Calculated properties

BLYP gives GaAl (space group P-3m1) (+3.6% biaxial strain in the (0001) plane) a density of states within about 0.2 eV of the Fermi energy of 0.384 states/eV per atom.
r2SCAN meta-GGA predicts that wolframite NiWO₄ (+0.75% biaxial strain in the (001) plane) has an electron band mass of 1.06 m0.
DFT (PBE) predicts that GePdO₂ (space group P4/mmm, No. 123) has a mean atomic volume of 12.9 A^3/atom.
r2SCAN meta-GGA gives LaB₂ (space group I4/mmm, No. 139) a density ρ of 4.599 g cm⁻³, an average nearest-neighbour interatomic distance of 1.933 Å, a lattice parameter a of 4.068 Å, a c of 7.005 Å and an average first-shell bond length around the B site of 1.531 Å.
PBE+U gives RbCrV₂O₇ (space group P2/c, No. 13) a maximum site-projected spin moment of 2.920 μB.
DFT (PBE) gives HfZrTi₂Se₈ (space group Pm, No. 6) a calculated band gap Eg of 0.33 eV.
DFT (PBE) gives hexagonal diamond (C) (-2% biaxial strain in the (0001) plane) (remark: without LO-TO splitting) a highest Γ-point phonon frequency of 1366 cm-1. Experimentally, unstrained C (diamond, Fd-3m) has a highest zone-centre phonon of 1332 cm⁻¹ (single crystal, Raman).
MEAM (force field) gives Mn₂FeCo (space group Immm, No. 71) (+1.6% biaxial strain in the (001) plane) a strain energy per atom of 5.495 meV atom⁻¹ and a direction-averaged in-plane stress σip (positive for tension) of 4.515 GPa.
LDA (VWN) gives ZrTa₂C₃ (space group P3̄m1, No. 164) a density of states within about 0.4 eV of the Fermi energy of 0.287 states/eV per atom.
rev-vdW-DF2 gives TaMoSe4 (space group P-6m2) (+2% uniaxial strain along [11-20]) a density of states within about 0.2 eV of the Fermi energy of 0.442 states/eV per atom.
rev-vdW-DF2 gives CrPtS4 (space group P2/m) (-0.75% uniaxial strain along [001]) a magnetization M of 0.40 μ_B/atom.
r2SCAN meta-GGA predicts that FePtSi₄ (space group R3̄m, No. 166) has a mean atomic volume of 14.1 A^3/atom.
r2SCAN meta-GGA gives Cd₄HfSnO₈ (space group P2/m, No. 10) a mean atomic volume of 12.9 A^3/atom.
rev-vdW-DF2 gives CrMoO₆ (space group P2₁/m, No. 11) (-1.5% biaxial strain in the (001) plane) a longest Mo bond length in the first coordination shell of 1.906 Å and a strain along the (001) plane normal of 2.359 %.
DFT (PBEsol) predicts that Ni8GeSi7 (space group Pm) (-1% biaxial strain in the (100) plane) has a density of states within about 0.4 eV of the Fermi energy of 0.288 states/eV per atom, a strain energy per atom of 2.428 meV atom⁻¹ and a direction-averaged in-plane stress σip (positive for tension) of -3.247 GPa.
DFT (PBEsol) predicts that Y6ScAlN8 (space group C2/m) (-1% biaxial strain in the (001) plane) (remark: doubtful: the gap is so narrow that the bands may be crossed or inverted) has a calculated band gap Eg of 0.07 eV.
AM05 gives AgCrTe₂ (space group P3̄m1, No. 164) a density of states within about 0.2 eV of the Fermi energy of 0.290 states/eV per atom, an average Fermi velocity of 4.362 10⁵ m/s, a spin polarisation in the vicinity of the Fermi level of 61.21 % and a maximum site-projected spin moment of 3.414 μB.
PBE+U predicts that ordered Ge₀.₅Si₀.₅O₂ (space group Cmmm, No. 65) has an electron band mass of 0.33 m0.
DFT (PBE) predicts that ordered Sn₀.₃₇₅Si₀.₁₂₅Ge₀.₅ (space group Amm2, No. 38) (+1.6% uniaxial strain along [001]) has a longest Sn bond length in the first coordination shell of 2.798 Å and a ⟨ε⊥⟩ of -0.467 %.
r2SCAN meta-GGA predicts that Li2HfWO6 (space group P4/m) has a formation energy of -2.66 eV/atom.
DFT (PBEsol) predicts that CoGe (space group P3̄m1, No. 164) has a mean atomic volume of 13.8 A^3/atom.
PET-OMat-S (machine-learned potential) gives ordered ZnS₀.₅Se₀.₅ (space group Cm, No. 8) a mean atomic volume of 21.9 A^3/atom.
GW (G0W0 from PBE) gives CsKBrI (space group P4mm, No. 99) a calculated band gap Eg of 6.16 eV.
HSE06@PBE predicts that wurtzite AlSb (space group P63mc) has a calculated smallest valence-to-conduction band gap at the same k-point of 1.580 eV. Experimentally, AlSb (F-43m) has a smallest direct gap of 2.22 eV (single crystal, 300 K, p-type, electroreflectance).
rev-vdW-DF2 gives YNi₅ (space group P6/mmm, No. 191) a magnetization M of 0.22 μ_B/atom.
SCAN gives Eu2InAl3 (space group R-3m) a magnetization M of 2.39 μ_B/atom.
MACE-MPA-0 (machine-learned potential) predicts that Fe3MnNi2B6 (space group Amm2) has a mean atomic volume of 7.8 A^3/atom.
DFT (PBEsol) predicts that MnCoNi₂ (space group Pmmm, No. 47) (-3% uniaxial strain along [100]) has a density of states within about 0.4 eV of the Fermi energy of 1.298 states/eV per atom, a maximum site-projected spin moment of 2.732 μB, a strain energy per atom of 9.693 meV atom⁻¹ and a uniaxial stress (tension positive) of -9.895 GPa.
RPBE gives CsTlF₃ (space group Fm3̄m, No. 225) (-2% biaxial strain in the (001) plane) a calculated band gap Eg of 1.61 eV.
DFT (PBEsol) predicts that Mn₂AuPd (space group Pmmm, No. 47) has a density of states within about 0.4 eV of the Fermi energy of 0.448 states/eV per atom and a maximum site-projected spin moment of 4.104 μB.
optB88-vdW predicts that Ba2ZrTiO6 (space group P4/mmm) (-2.25% biaxial strain in the (001) plane, other dimensions held) (remark: doubtful) has a directionally averaged hole effective mass (harmonic mean) of 1.236 m0.
rigid-ion Morse (force field) predicts that BaCaZr₂O₆ (space group Pmm2, No. 25) has a Hill-averaged shear modulus GH of 93.42 GPa, a Hill Young's modulus EH of 236.9 GPa, a Poisson's ratio (Voigt–Reuss–Hill average) of 0.268, a polycrystalline P-wave velocity of 7.509 km/s, a speed of sound (shear waves, polycrystal) of 4.226 km/s and an elastic Debye temperature θD of 574.5 K.